Simulation summary

| Compound | System | Method | Remark | Result |
|---|---|---|---|---|
| free-standing (110) slab of tetragonal (P42/nmc) ZrO2 with 6 cation layers | top and bottom surfaces each with 1 × (3 O removed, 2 N put in their place) per 26 Å² in-plane cell, indices in the 3.6 × 3.6 × 5.2 Å basis | r2SCAN+rVV10 | the same calculation in HSE06 missed its lab check; it may have no barrier to the lower form; only metastable; the k-mesh can miss a band edge | ionisation energy I from bulk E_v at the face with higher E_vac 8.28 eV; ionization energy from the bulk VBM at the surface with the lower vacuum level 6.56 eV |
| substrate-free Hf0.5Zr0.5O2 film with a thickness of 6 cation layers, cut parallel to the (100) plane of the polar Pca21 crystal | pristine surfaces, applied biaxial strain -1.5%, c-axis polarization, Hf and Zr occupying alternate cation planes | one-shot HSE06 on r2SCAN+rVV10 orbitals and geometries | this method missed its lab check; the k-mesh can miss a band edge | IE from the bulk valence band edge (P⁺ face) 8.65 eV; bulk-referenced ionization potential of the negatively polarized surface 8.84 eV |